Calculated properties

r2SCAN meta-GGA gives Ga5As3Te3 (space group Cm) a bulk modulus B of 49 GPa.